Simulation summary

Q: What does PBEsol give for AuIn<sub>2</sub>Zr [P4/mmm]?
A: The volume per atom is 20 Å³/atom.

Task: estimate the HSE06 result for AgCd2InS4 [I-42m] (at 1.5 GPa).
Answer: volume per atom 25 Å³/atom

Task: estimate the r2SCAN result for AgI<sub>4</sub>Rb<sub>2</sub>Tl [P2/m].
Answer: heat of formation -1.2 eV atom⁻¹

Q: What does HSE06 give for LaAg4In [F-43m]?
A: The heat of formation is -0.3 eV atom⁻¹.

Q: What does MACE-MPA-0 (machine-learned potential) give for Al<sub>4</sub>As<sub>5</sub>B [I-4] (remark: without LO-TO splitting)?
A: The highest phonon wavenumber at q = 0 (without LO–TO splitting) is 426 cm⁻¹.

Q: What does v2-sregTM give for CsIrS2 [P63/mmc, No. 194]?
A: The calculated bandgap is 1.3 eV.

Experiment gives CNNa (Fm-3m) a static permittivity of 7.55 (293 K, at 0.1 MHz).
Task: estimate the PBEsol result for CNNa [Pnma].
Answer: static dielectric constant ε<sub>0</sub> 3

Q: What does r²SCAN+SOC give for GaGe<sub>3</sub>Ti<sub>2</sub> [Amm2] (under biaxial strain of +1.6% in the (001) plane)?
A: The volume per atom is 16 Å³/atom.

Task: estimate the MS-PBEl result for Sc2Pd2Zn [Immm].
Answer: density of states within about 0.2 eV of the Fermi energy 0.621 states/eV per atom

Q: What does TASK give for KO<sub>2</sub>Rb<sub>3</sub> [P-4m2]?
A: The m<sub>e</sub>* is 0.45 mₑ.

Task: estimate the DD-r²SCANH result for BaMg<sub>5</sub>P<sub>4</sub> [P-3m1].
Answer: calculated minimum direct band gap 2.514 eV

Q: What does r²SCAN+D3(BJ) give for GeInSSb [P3m1]?
A: The m<sub>e</sub>* is 0.16 mₑ.

Task: estimate the PBEsol result for Ag<sub>4</sub>NiPd [Pmmm].
Answer: softest optical mode frequency at q = 0 (negative if unstable) 57.93 cm⁻¹

Q: What does PBEsol give for NiAuSn [I4/mmm] (+1.5% uniaxial strain along [100])?
A: The volume per atom is 17 Å³/atom.

Task: estimate the r²SCAN+D3(BJ) result for CdMgO<sub>7</sub>Zn<sub>5</sub> [R3m].
Answer: m<sub>h</sub>* (harmonic average over directions) 0.810 mₑ

Q: What does HSE06 give for Al<sub>2</sub>AsGa<sub>2</sub>N<sub>3</sub> [Cmm2]?
A: The calculated minimum direct band gap is 0.372 eV.